Calculated properties

PBE0-D3(BJ)/SMD//B3LYP-D4 run on Si–Si bond-breaking reaction between H3PO4 and the silicon model molecule SiH3-SiH3 in H2O solution, 3 further explicit waters, etchant at 1 mol/L, direct path with no adduct (remark: this method missed its lab check) finished: Gibbs free energy of the reactant complex relative to the separated reactants at 25 °C = 31.6 kJ/mol, G(TS) − G(separated reactants) at 25 °C for forming Si-O, breaking Si-Si and transferring 2 H = 129.9 kJ/mol, Gibbs free energy change from the separated reactants to the product complex at 25 °C = -34.5 kJ/mol